Computed values

Formula & Space group & System & experiment & Method & Remark & Result \\
\hline
Mg2Pt5Au & Pbam & neutral Pt vacancy (site 2 of 3), 32-atom cell, from the pure elements & - & r2SCAN+D3(BJ)-ATM+SOC & doubtful: it includes the strain energy of another functional's geometry & formation energy 1.58 eV \\
trigonal lutetium oxyselenide & P-3m1 & (11-20) face, 5.6 Å thin film & - & DFT-r2SCAN & - & electron affinity χ 2.41 eV \\
monoclinic Sc2In2Al2GaN7 & Cm & - & - & DFT-HSE06 & - & mean nearest-neighbour (NN) distance of gallium for a coordination number of 6 2.188 Å; mean nearest-neighbour (NN) distance of aluminum for a coordination number of 6 2.137 Å \\
orthorhombic silicon diselenide & Ibam & substitutional Ir impurity at the Si site, 1 in every 12 substituted & - & optPBE-vdW & doubtful: it includes the strain energy of another functional's geometry & ΔE_sub 2.20 eV \\
CaAl2Si2-type BaMg2As2 & P-3m1 & (11-20) face, 13.4 Å thin film & - & BLYP & doubtful: it includes the strain energy of another functional's geometry & surface energy 0.52 J/m² \\
tetragonal In3NP2 & I-4m2 & substitutional Ga impurity at the In site (next to 2 N and 2 P), 1 in every 15 substituted & - & TM & doubtful: it includes the strain energy of another functional's geometry & ΔE_sub -0.38 eV \\
monoclinic ScIn2Ga2N5 & Cm & - & - & DFT-HSE06 & - & bulk modulus K 162 GPa \\
ZrSHCl & R3m & sheet, 2 layers & - & mBEEF & doubtful & ionisation energy 7.28 eV \\
triclinic niobium dioxide & P-1 & (100) face, 8.3 Å thin film & bulk NbO2 (I41/a): band gap = 0.88 eV & DFT-r2SCAN & - & calculated electronic band gap 0.00 eV \\
monoclinic indium niobate & P2/c & substitutional Si impurity at the In site, 1 in every 4 substituted & - & DFT-HSE06 & doubtful: a hybrid seldom loses a moment, so this one has probably kept a false state from its start & calculated largest energy gap near the Fermi level 4.301 eV; calculated HOMO-LUMO gap 0.000 eV; total spin magnetic moment of the cell 0.001 Bohr magnetons; maximum local spin moment 0.007 Bohr magnetons \\
rhombohedral Ga3PSb2 & R3 & neutral vacancy on the Sb sublattice (site 2 of 2), 24 atoms per supercell, pure elements as reference & - & DFT-r2SCAN & doubtful & formation energy 2.29 eV \\
tetragonal FeRh2Pt & P4/mmm & neutral Rh-on-Pt antisite, 32 atoms per supercell, pure elements as reference & - & DFT-PBEsol & - & formation energy 0.34 eV \\
monoclinic GeBiSbTe4 & C2/m & - & - & rev-vdW-DF2 & - & E_f -0.15 eV/atom \\
tetragonal CaMg4Pd2 & P42/mnm & substitutional Cd impurity at the Mg site, 1 in every 16 substituted & - & DFT-PBEsol & - & ΔE_sub -0.10 eV \\
orthorhombic WVS3Se & Imm2 & neutral vacancy on the W sublattice, 24 atoms/cell & - & rVV10 & - & D(E) averaged from about 0.4 eV below to about 0.4 eV above EF 0.406 states/eV per atom; spin polarization near the Fermi level -11.90 %; total spin magnetic moment of the cell 3.76 Bohr magnetons; maximum local spin moment 0.875 Bohr magnetons \\
tetragonal PrMnSi & P4/nmm & - & - & MACE-MPA-0 (machine-learned potential) & - & average volume per atom 20.5 Å3/atom \\
Au3InSb2 & I4/mmm & - & - & r2SCAN+D3(BJ) & - & E_f -0.09 eV/atom \\
orthorhombic Y2IrNi & Amm2 & - & - & MACE-MPA-0 (machine-learned potential) & - & wavenumber of the lowest-lying optical phonon at the Brillouin zone centre (negative if imaginary) 98.52 cm-1 \\
tetragonal Fe4Pt3Ni7 & P4/mmm & substitutional Li impurity at the Ni site (site 4 of 4), x_Li = 7.14% & - & DFT-r2SCAN & - & D(E) averaged from about 0.4 eV below to about 0.4 eV above EF 0.863 states/eV per atom; spin polarization near the Fermi level -59.82 %; total spin magnetic moment of the cell 34.97 Bohr magnetons; maximum local spin moment 2.997 Bohr magnetons \\
orthorhombic Ru2Ni3Al2Si3 & Amm2 & - & - & vdW-DF3-opt2 & - & average volume per atom 12.0 Å3/atom \\
K3CrH6 & Fm-3m & (110) surface, 5.9 Å film & - & r2SCAN+rVV10 & - & maximum local spin moment 2.324 Bohr magnetons \\
trigonal GeBi4STe6 & P-3m1 & substitutional Br impurity at the Te site (site 3 of 3), 1 in every 18 substituted & - & rVV10 & - & calculated largest energy gap near the Fermi level 0.323 eV; calculated HOMO-LUMO gap 0.000 eV \\
monoclinic Hg4Zn3Se2Te5 & Cm & substitutional Li impurity at the Hg site (site 3 of 4), 1 in every 12 substituted & - & r2SCAN+D3(BJ)-ATM+SOC & doubtful: it includes the strain energy of another functional's geometry & ΔE_sub -1.40 eV \\
wurtzite cadmium telluride & - & (10-10) face, 11.9 Å thin film & - & PET-OMat-S (machine-learned potential) & - & surface energy 0.17 J/m² \\